tetragonal Y₂RhCoC (space group P4/mmm), neutral vacant Co site (Vac(Co)), supercell size: 30 atoms, reference: pure elements; r2SCAN; energy of formation: 2.9 eV
monoclinic La₆CN₂O₃ (space group C2/m), neutral vacant La site (Vac(La)) (next to 2 C, 1 N and 3 O), supercell size: 36 atoms, reference: pure elements; PET-MAD-S 1.6 (machine-learned potential); energy of formation: 3.4 eV
monoclinic ZrTeSe₄ (space group C2/m), neutral vacant Te site (Vac(Te)), supercell size: 36 atoms, reference: pure elements; r²SCAN+rVV10 (remark: doubtful: it includes the strain energy of another functional's geometry); energy of formation: 1.3 eV
tetragonal Au₆Si (space group P4/mmm), neutral vacant Si site (Vac(Si)), 28-atom supercell, Si-rich conditions; r2SCAN (remark: doubtful); energy of formation: 0.5 eV
trigonal ordered SnS₁.₅Se₀.₅ (space group P3m1), neutral vacant Se site (Vac(Se)), supercell size: 24 atoms, reference: pure elements; LAK (remark: doubtful: it includes the strain energy of another functional's geometry); energy of formation: 1.3 eV
tetragonal BaZnAlSi₂ (space group I-4m2), neutral vacant Ba site (Vac(Ba)), supercell size: 25 atoms, reference: pure elements; HSE06 (remark: doubtful: it includes the strain energy of another functional's geometry); energy of formation: 2.1 eV
cubic NpS (space group Pm-3m), neutral vacant S site (Vac(S)), 32-atom supercell, Np-rich conditions; PBEsol; energy of formation: 2.1 eV
orthorhombic Mn₅Co₆Ge (space group Immm), neutral Ge-on-Mn antisite (Ge(Mn)) (site 2 of 3), supercell size: 24 atoms, reference: pure elements; HSE06 (remark: doubtful: it includes the strain energy of another functional's geometry); energy of formation: -0.8 eV
Sn2GeSi11 (space group Cm), neutral Si vacancy (site 11 of 11), 42-atom cell, from the pure elements; LDA (remark: doubtful: it includes the strain energy of another functional's geometry); energy of formation: 3.0 eV
Sc3TiN4 (space group Cmmm), neutral Sc vacancy (site 1 of 2), 32-atom cell, from the pure elements; LDA (remark: doubtful: it includes the strain energy of another functional's geometry); energy of formation: 5.8 eV
cubic PdGeTe (space group P2₁3), neutral Ge-on-Te antisite (Ge(Te)), supercell size: 24 atoms, reference: pure elements; PET-OMat-S (machine-learned potential); energy of formation: 0.8 eV
tetragonal Pt₃Cu₂Al₃ (space group P4mm), neutral Al-on-Cu antisite (Al(Cu)) (next to 8 Al and 4 Pt), supercell size: 32 atoms, reference: pure elements; PBEsol; energy of formation: -0.5 eV
monoclinic NaY₂AgSe₄ (space group P2/m), neutral vacant Ag site (Vac(Ag)), supercell size: 32 atoms, reference: pure elements; PBEsol; energy of formation: 0.5 eV
tetragonal SrMoNiP₂ (space group I-4m2), neutral interstitial Ni (Niᵢ), supercell size: 25 atoms, reference: pure elements; r2SCAN; energy of formation: 1.3 eV
orthorhombic TaNb₂W₄Mo (space group Pmmm), neutral W-on-Mo antisite (W(Mo)), supercell size: 32 atoms, reference: pure elements; r²SCAN+SOC; energy of formation: 0.1 eV
monoclinic NiC₂N₂S₂ (space group C2/m), neutral vacant N site (Vac(N)), supercell size: 42 atoms, reference: pure elements; LDA (remark: doubtful: it includes the strain energy of another functional's geometry); energy of formation: 1.9 eV
orthorhombic Ca₅Ag₂Al (space group Fmmm), neutral Ag-on-Al antisite (Ag(Al)), supercell size: 32 atoms, reference: pure elements; rev-vdW-DF2 (remark: doubtful: it includes the strain energy of another functional's geometry); energy of formation: 0.0 eV
trigonal Hf₃RhCo₂Al₃ (space group P31m), neutral vacant Hf site (Vac(Hf)), supercell size: 27 atoms, reference: pure elements; r2SCAN; energy of formation: 3.7 eV
trigonal InAl₂P₃ (space group P3m1), neutral vacant Al site (Vac(Al)) (site 1 of 4), supercell size: 48 atoms, reference: pure elements; r2SCAN; energy of formation: 5.1 eV
monoclinic YNi₁₁Si (space group C2/m), neutral Y-on-Ni antisite (Y(Ni)) (next to 12 Ni, 1 Si and 1 Y), supercell size: 26 atoms, reference: pure elements; PBEsol; energy of formation: -0.7 eV
rhombohedral BaZnCr₂O₈ (space group R-3), neutral vacant Ba site (Vac(Ba)), supercell size: 48 atoms, reference: pure elements; SCAN+rVV10 (remark: doubtful: it includes the strain energy of another functional's geometry); energy of formation: 11.9 eV
SnGeO2 (space group P4/nmm), neutral Ge interstitial, 32-atom cell, from the pure elements; r²SCAN+rVV10; energy of formation: 3.8 eV
tetragonal Hf₂Cu₂Ga (space group P4/mbm), neutral interstitial Cu (Cuᵢ), supercell size: 30 atoms, reference: pure elements; vdW-DF-cx (remark: doubtful: it includes the strain energy of another functional's geometry); energy of formation: 0.6 eV
orthorhombic ScZnSn (space group Pnma), neutral vacant Zn site (Vac(Zn)), supercell size: 24 atoms, reference: pure elements; PBEsol; energy of formation: 0.3 eV
MgScAu2 (space group P63/mmc), neutral Au vacancy, 32-atom cell, from the pure elements; r²SCAN+SOC (remark: doubtful: it includes the strain energy of another functional's geometry); energy of formation: 1.8 eV
Sr3MgY3S8 (space group R-3m), neutral Sr vacancy, 30-atom cell, from the pure elements; r2SCAN; energy of formation: 2.4 eV
rhombohedral In₅AlAs₆ (space group R3), neutral interstitial Cu atom (Cuᵢ), supercell size: 24 atoms, reference: pure elements; LDA (remark: doubtful: it includes the strain energy of another functional's geometry); energy of formation: 1.4 eV
tetragonal CaPtPdAl₂ (space group P4/nmm), neutral Pt-on-Al antisite (Pt(Al)) (4-fold site), supercell size: 30 atoms, reference: pure elements; SOGGA (remark: doubtful: it includes the strain energy of another functional's geometry); energy of formation: 1.0 eV
Ir4Ga3Al (space group P4/mmm), neutral H interstitial, 32-atom cell, from the pure elements; OFR2 (remark: doubtful: it includes the strain energy of another functional's geometry); energy of formation: 1.0 eV
trigonal In₄N₂PAs (space group P3m1), neutral N-on-P antisite (N(P)), supercell size: 32 atoms, reference: pure elements; OFR2 (remark: doubtful: it includes the strain energy of another functional's geometry); energy of formation: 0.3 eV
Cd3Ga2GeO8 (space group Cm), neutral Cd vacancy (site 2 of 3), 28-atom cell, from the pure elements; LDA (remark: doubtful: it includes the strain energy of another functional's geometry); energy of formation: 4.7 eV
trigonal PdAu₂Cu₄Sn₅ (space group P3m1), neutral Sn-on-Cu antisite (Sn(Cu)) (site 1 of 4), supercell size: 36 atoms, reference: pure elements; PET-MAD-S 1.6 (machine-learned potential); energy of formation: 1.2 eV